Simulation summary

monoclinic Ta4V2C3As3 (space group C2/c) / r2SCAN meta-GGA / magnetic moment 0.00 μB/atom
hexagonal Zr3MnAl3Si2 (space group P-62m) / r2SCAN meta-GGA / magnetic moment 0.00 μB/atom
FeNi8B2 (space group C2/m) / r2SCAN meta-GGA / magnetic moment 0.00 μB/atom
KNpF6 (space group P-31c) / r2SCAN meta-GGA / magnetic moment 0.25 μB/atom
trigonal SrMn(PO4)2 (space group P-3) / r2SCAN+U / magnetic moment 0.25 μB/atom
rhombohedral Na4AlCr3O8 (space group R-3m) / r2SCAN+U / magnetic moment 0.00 μB/atom
BiFeO3 (space group C2/m) / r2SCAN+U / magnetic moment 0.00 μB/atom [observed: BiFeO3 (perovskite): saturation moment per atom 0.01 μB (in a saturating field, 5 K, weak ferromagnetism of canted antiferromagnet, epitaxial film, SQUID magnetometry)]
CaMn2C2 (space group Fddd) / r2SCAN meta-GGA / magnetic moment 0.00 μB/atom
monoclinic Sc3MgN (space group Cm) / r2SCAN meta-GGA / magnetic moment 0.14 μB/atom
rhombohedral Na2CdMnBr6 (space group R3) / r2SCAN+U+rVV10 / magnetic moment 0.00 μB/atom
MnNi15As4 (space group P4/mmm) / r2SCAN meta-GGA / magnetic moment 0.54 μB/atom
tetragonal La2ScAs2 (space group P4/mbm) / r2SCAN+rVV10 / magnetic moment 0.12 μB/atom
Y2TiPt4Si3 (space group P-4m2) / r2SCAN meta-GGA / magnetic moment 0.00 μB/atom
triclinic Tl2CuI2F2 (space group P-1) / r2SCAN+U+rVV10 / magnetic moment 0.00 μB/atom
SrYb2(PO4)2·2H2O (space group C2/m) / r2SCAN meta-GGA / magnetic moment 0.00 μB/atom
orthorhombic MnBC5O5Cl2 (space group Fdd2) / r2SCAN+U+rVV10 / magnetic moment 0.00 μB/atom
orthorhombic GaCrS3 (space group Pnma) / r2SCAN meta-GGA / magnetic moment 0.00 μB/atom
orthorhombic Sc6Ni2Ge (space group Immm) / r2SCAN meta-GGA / magnetic moment 0.00 μB/atom
orthorhombic Sc6Ag2Al (space group Immm) / r2SCAN meta-GGA / magnetic moment 0.07 μB/atom
rhombohedral Sr6CaH12 (space group R-3) / r2SCAN meta-GGA / magnetic moment 0.07 μB/atom
orthorhombic Yb3Pd4Ge4 (space group Immm) / r2SCAN meta-GGA / magnetic moment 0.06 μB/atom
Ba2MgUTe5 (space group Cmc21) / r2SCAN+rVV10 / magnetic moment 0.00 μB/atom
monoclinic CoFeF4 (space group P21/c) / r2SCAN+U / magnetic moment 0.00 μB/atom
tetragonal Zr5Fe2Pt (space group I4/mcm) / r2SCAN meta-GGA / magnetic moment 0.00 μB/atom